According to r2SCAN meta-GGA, GaPtNb (F-43m) (at 600 kelvin) has a frequency below which heat is carried (50%) of 71 cm-1 and a frequency below which heat is carried (90%) of 145 cm-1.

At the r²SCAN+U level, NiCaP2O7 (P-1) (at 300 kelvin) shows a frequency below which heat is carried (50%) of 76 cm-1 and a frequency below which heat is carried (90%) of 275 cm-1.

At the r²SCAN+rVV10 level, Tl2PdCl6 (Fm-3m) (at 300 K) shows a frequency below which heat is carried (50%) of 22 cm-1 and a frequency below which heat is carried (90%) of 136 cm-1.

At the r2SCAN meta-GGA level, HfMg2O4 (Fd-3m) (at 300 kelvin) shows a frequency below which heat is carried (50%) of 65 cm-1 and a frequency below which heat is carried (90%) of 248 cm-1.

At the r2SCAN meta-GGA level, NaScSi2O6 (C2/c) (at 600 K) shows a frequency below which heat is carried (50%) of 95 cm-1 and a frequency below which heat is carried (90%) of 549 cm-1.

According to r2SCAN meta-GGA, Cu3LaS3 (R-3) (at 300 kelvin) has a frequency below which heat is carried (50%) of 40 cm-1 and a frequency below which heat is carried (90%) of 76 cm-1.

At the r2SCAN meta-GGA level, Cu6GeMoS8 (P63mc) (at 300 K) shows a frequency below which heat is carried (50%) of 37 cm-1 and a frequency below which heat is carried (90%) of 55 cm-1.

At the r2SCAN meta-GGA level, Mg3CdO4 (Cmmm) (at 300 K) shows a frequency below which heat is carried (50%) of 94 cm-1 and a frequency below which heat is carried (90%) of 347 cm-1.

According to r2SCAN meta-GGA, Zn2PdO4 (Imma) (at 600 K) has a frequency below which heat is carried (50%) of 59 cm-1 and a frequency below which heat is carried (90%) of 199 cm-1.

According to r2SCAN meta-GGA, Ba2MgB2O6 (R-3m) (at 300 kelvin) has a frequency below which heat is carried (50%) of 71 cm-1 and a frequency below which heat is carried (90%) of 257 cm-1.

At the r2SCAN meta-GGA level, 4H-ZnSe (at 300 kelvin) shows a frequency below which heat is carried (50%) of 46 cm-1 and a frequency below which heat is carried (90%) of 101 cm-1.

According to r2SCAN meta-GGA, NbCu3Te2S2 (Cmm2) (at 600 kelvin) has a frequency below which heat is carried (50%) of 40 cm-1 and a frequency below which heat is carried (90%) of 62 cm-1.

At the r²SCAN+U level, SrZnNiP2O8 (P-1) (at 600 kelvin) shows a frequency below which heat is carried (50%) of 52 cm-1 and a frequency below which heat is carried (90%) of 160 cm-1.

According to r2SCAN meta-GGA, In2BiSbO8 (Cmmm) (at 300 kelvin) has a frequency below which heat is carried (50%) of 74 cm-1 and a frequency below which heat is carried (90%) of 187 cm-1.

At the r2SCAN meta-GGA level, Hg2SrO2Cl2 (P2_1/c) (at 600 kelvin) shows a frequency below which heat is carried (50%) of 26 cm-1 and a frequency below which heat is carried (90%) of 90 cm-1.

At the r2SCAN meta-GGA level, ZnLaSbO (P4/nmm) (at 600 kelvin) shows a frequency below which heat is carried (50%) of 52 cm-1 and a frequency below which heat is carried (90%) of 316 cm-1.